With MACE-MPA-0 (machine-learned potential), we obtain for Sb on the Si site (SbSi) in 3C-silicon carbide [F-43m, cubic] (on 1 of 27 sublattice sites) a ΔE_sub of 3.74 eV.